Simulation summary

## tetragonal La2NiPt3Sb4 (No. 115)
DFT-r2SCAN results
average interband ε₂ between 800 and 2500 nm: 31

## orthorhombic Cu5Sb2 (No. 72)
DFT-r2SCAN results
average interband ε₂ between 800 and 2500 nm: 36

## monoclinic Sr3In4Ge2 (No. 12)
DFT-r2SCAN results
average interband ε₂ between 800 and 2500 nm: 14

## tetragonal TaRhPtCu (No. 119)
DFT-r2SCAN results
average interband ε₂ between 800 and 2500 nm: 15

## hexagonal YIr3B4 (No. 176)
DFT-r2SCAN results
average interband ε₂ between 800 and 2500 nm: 15

## orthorhombic NbCuZnAl (No. 47)
DFT-r2SCAN results
average interband ε₂ between 800 and 2500 nm: 21

## orthorhombic Ru5PdGa6 (No. 71)
DFT-r2SCAN results
average interband ε₂ between 800 and 2500 nm: 21

## tetragonal FeIr3 (No. 123)
DFT-r2SCAN results
average interband ε₂ between 800 and 2500 nm: 88